| formula | space group | functional | resistivity times mean free path along worst axis [×10⁻¹⁶ Ω m²] |
|---|---|---|---|
| Ga3 Rh4 Sn1 Sr2 | P4̄m2 | r2SCAN | 32.5 |
| Nb2 Ti1 Zn1 | P4/mmm | r2SCAN | 10.8 |
| La5 Te6 | C2/m | r2SCAN+rVV10 | 30.2 |
| Sr2PtZn2 | C2/m | r2SCAN | 27.5 |
| Ti4Zn5Al2 | P2/m | r2SCAN | 46.2 |
| Cu1 Ga1 In1 | P4₂/mmc | r2SCAN | 9.34 |
| Hf1 Ni1 Pd1 | I4mm | r2SCAN | 17.1 |
| Al4 Ge2 Sr3 | P6̄2m | r2SCAN | 32.0 |